Simulation summary

Within r²SCAN, AlMnW (I4mm, #107) is found to have a density ρ of 10.96 g/cm³, a mean nearest-neighbour distance of 2.515 Å, a lattice constant a of 2.964 Å, a c of 9.163 Å and a W-site bond length averaged over the 13 nearest neighbours of 2.736 Å. Within r²SCAN, BeBaPH (P3m1, #156) is found to have a density ρ of 4.253 g/cm³, a mean nearest-neighbour distance of 1.926 Å, a lattice constant a of 4.020 Å, a c of 4.975 Å and a Ba-site bond length averaged over the 3 nearest neighbours of 2.451 Å. Within r²SCAN, HfIn3N4 (Pm-3m) is found to have a density ρ of 9.419 g/cm³, a mean nearest-neighbour distance of 2.337 Å, a lattice constant a of 4.673 Å, a mean Hf–neighbor distance (6 nearest neighbors) of 2.337 Å and a mean In–neighbor distance (6 nearest neighbors) of 2.337 Å. Within rVV10, Ga₃AlO₄F₄ (P3m1, #156) is found to have a density ρ of 4.413 g/cm³, a mean nearest-neighbour distance of 1.877 Å, a lattice constant a of 6.479 Å, a c of 3.893 Å and an O-site bond length averaged over the 3 nearest neighbours of 1.871 Å. PtPdTe₂ (Pmmm, #47) was studied in r²SCAN, where its density ρ equals 8.614 g/cm³, its mean nearest-neighbour distance equals 2.609 Å, its lattice constant a equals 3.964 Å, its lattice parameter b equals 3.990 Å, its c equals 6.786 Å and its Te-site bond length averaged over the 4 nearest neighbours equals 2.614 Å. RbLi2AsBr6 (R-3) was studied in r²SCAN, where its density ρ equals 3.329 g/cm³, its mean nearest-neighbour distance equals 2.751 Å, its lattice constant a equals 6.771 Å, its c equals 24.64 Å and its Rb-site bond length averaged over the 6 nearest neighbours equals 3.470 Å. Within HSE, FeLa₂KO₆ (R3̄, #148) is found to have a density ρ of 5.442 g/cm³, a mean nearest-neighbour distance of 2.030 Å, a lattice constant a of 6.048 Å, a c of 13.55 Å and a K-site bond length averaged over the 6 nearest neighbours of 2.562 Å. Pb₅SSeTe₃ (R3m, #160) was studied in HSE, where its density ρ equals 6.028 g/cm³, its mean nearest-neighbour distance equals 2.932 Å, its lattice constant a equals 4.324 Å, its c equals 78.10 Å and its Pb-site bond length averaged over the 4 nearest neighbours equals 3.119 Å.